Simulation summary

At the rev-vdW-DF2 level, TiAgPtAl (I-4m2) (on the lattice of TiCoPtAl) shows a density of states within about 0.2 eV of the Fermi level of 0.387 states/eV per atom and a mean Fermi velocity of 2.348 10⁵ m/s.